BEEF-vdW predicts that a (100)-oriented tetragonal AlCaSi surface (space group #109) (film thickness 4.2 Å) has a CBM depth below vacuum of 3.3 eV.
SCAN+rVV10 predicts that a (010)-oriented orthorhombic Ag2AsS4Tl surface (space group #23) (film thickness 16.9 Å) (remark: doubtful: the cells may differ in a second way, such as a distortion that only some of them made, so their differences needn't come from the stated change) has a CBM depth below vacuum of 4.3 eV.
HISS predicts that a sheet of Pd2GeO6 has a CBM depth below vacuum of 6.0 eV.
r2SCAN+SOC gives a (11-20)-oriented rhombohedral Ga4N3P surface (space group #160) (film thickness 6.7 Å) a CBM depth below vacuum of 4.1 eV.
DFT-r2SCAN gives the (110) surface of Ga2Al3N5 (space group I4/mmm) (8.2 Å film) a CBM depth below vacuum of 2.5 eV.
DFT-PBEsol predicts that the (001) surface of RuZnO4 (space group P2/c) (7.5 Å film) has a CBM depth below vacuum of 6.2 eV.
PBEsol+D3(BJ) gives a sheet of Bi2Sb4Se4Te5 (space group Cm) (2 layers) (remark: doubtful) a CBM depth below vacuum of 4.7 eV.
DFT-r2SCAN gives a (110)-oriented tetragonal AsBSi2 surface (space group #122) (film thickness 3.6 Å) a CBM depth below vacuum of 4.5 eV.
HSEsol predicts that a (010)-oriented monoclinic Cu2S5Sr2U surface (space group #12) (film thickness 3.9 Å) has a CBM depth below vacuum of 2.5 eV.
HSE12 predicts that a (110)-oriented orthorhombic Cu2GeHgSe2Te2 surface (space group #42) (film thickness 14.9 Å) (remark: doubtful) has a CBM depth below vacuum of 4.5 eV.
DFT-PBEsol predicts that a (010)-oriented triclinic CuNbO3 surface (space group #2) (film thickness 13.5 Å) has a CBM depth below vacuum of 4.3 eV.
DFT-r2SCAN gives a (001)-oriented orthorhombic LiO surface (space group #62) (film thickness 9.2 Å) a CBM depth below vacuum of 2.0 eV.
r2SCAN+SOC predicts that a (11-20)-oriented hexagonal AsCuSr surface (space group #194) (film thickness 8.4 Å) has a CBM depth below vacuum of 2.7 eV.
TASK gives a (010)-oriented triclinic Mg2O7Ta2 surface (space group #2) (film thickness 15.4 Å) a CBM depth below vacuum of 1.7 eV.
TM gives a (110)-oriented cubic AlH6LiRb2 surface (space group #225) (film thickness 8.4 Å) a CBM depth below vacuum of 2.2 eV.
rVV10 gives an isolated sheet of trigonal Cl6Li2Te (space group #162) (3-layer stack) a CBM depth below vacuum of 4.8 eV.
DFT (LDA) gives an isolated sheet of tetragonal AtCaF (space group #129) (2-layer stack) a CBM depth below vacuum of 3.1 eV.
HSEsol predicts that a (010)-oriented orthorhombic F5Rb2Ti surface (space group #71) (film thickness 6.3 Å) (remark: doubtful: this k-mesh is coarse for a metal) has a CBM depth below vacuum of 2.1 eV.
DFT-PBEsol gives a (100)-oriented tetragonal Hg5S2Se2Te surface (space group #119) (film thickness 4.3 Å) a CBM depth below vacuum of 4.3 eV.
HISS gives a (110) film of BeSnSb2 (about 11 Å thick (on the ordered crystal's own axes), with P for the outermost Sb) a CBM depth below vacuum of 4.7 eV.
DFT (LDA) gives an isolated sheet of monoclinic ordered WS1.5Se0.5 (space group #7) (2-layer stack) (remark: doubtful) a CBM depth below vacuum of 3.5 eV.
vdW-DF-C09 gives a (010)-oriented orthorhombic N3WY surface (space group #40) (film thickness 21.7 Å) a CBM depth below vacuum of 3.3 eV.
MS2 gives a film, in (10-10) orientation, of CdSe (~11 Å thick, outermost Se replaced by S) a CBM depth below vacuum of 4.4 eV.
DFT-r2SCAN gives an isolated sheet of HfS2Se4Sn2 a CBM depth below vacuum of 5.5 eV.
HISS predicts that a (101)-oriented tetragonal Cd2GeSe4 surface (space group #121) (film thickness 10.5 Å) has a CBM depth below vacuum of 3.8 eV.
DFT-HSE06 predicts that a (010)-oriented monoclinic CoO5SrTe surface (space group #15) (film thickness 9.4 Å) has a CBM depth below vacuum of 3.1 eV.
DFT-PBEsol predicts that a (010)-oriented monoclinic AsIn3P2 surface (space group #9) (film thickness 12.6 Å) has a CBM depth below vacuum of 4.2 eV.
DFT-HSE06 predicts that a (100)-oriented orthorhombic Cl2H2MnO surface (space group #62) (film thickness 8.9 Å) has a CBM depth below vacuum of 2.3 eV.
DFT-r2SCAN gives a (100)-oriented monoclinic ordered Ga0.4Al0.6P surface (space group #5) (film thickness 4.3 Å) a CBM depth below vacuum of 4.6 eV.
TM predicts that the (100) surface of KAgInCl6 (space group C2) (13.8 Å film) has a CBM depth below vacuum of 6.5 eV.
HISS+SOC predicts that a (110)-oriented monoclinic Cu3Se2Tl surface (space group #12) (film thickness 11.1 Å) has a CBM depth below vacuum of 3.1 eV.
DFT (LDA) gives an isolated sheet of orthorhombic AgI3Pb (space group #36) (1-layer-thick film) a CBM depth below vacuum of 4.0 eV.